{"formula": "the gas-phase protolysis TiCp(OH)Cl2 + H2O → TiCp(OH)2Cl + HCl", "xc": "ωB97M-V//ωB97X-D3(BJ)", "remark": "this method missed its lab check on transition metals' reaction enthalpies", "heat of reaction ΔH at 298 K [kJ mol⁻¹]": 29.1, "reaction Gibbs free energy (T = 100 °C, p = 1 bar) [kJ mol⁻¹]": 30.3, "reaction Gibbs free energy (T = 200 °C, p = 1 bar) [kJ mol⁻¹]": 30.3, "reaction Gibbs free energy (T = 300 °C, p = 1 bar) [kJ mol⁻¹]": 30.1, "reaction Gibbs free energy (T = 400 °C, p = 1 bar) [kJ mol⁻¹]": 29.8}